## KNaCdSiS₂Se₂ [P1]
DFT (r2SCAN) results
ρ: 3.534 g cm⁻³
avg. NN distance rNN: 2.447 Å
unit cell dimension a: 5.424 Å
b: 5.553 Å
cell length c: 7.019 Å
avg. NN distance at the K site (4 neighbors): 3.249 Å

## HgGeF₆ [R3̄]
DFT (r2SCAN) results
cell volume per atom: 13.4 Å³ per atom

## FrBiCl₆ [R3̄]
hybrid DFT (HSE06) results
remark: doubtful
orientationally averaged effective hole mass (harmonic average): 6.485 m_e

## Al₃NAs₂ [I4̄m2], +4.5% biaxial strain in the (001) plane
DFT (r2SCAN) results
strain energy Es: 33.27 meV/atom
average in-plane stress (σxx + σyy)/2 (tensile > 0): 6.569 GPa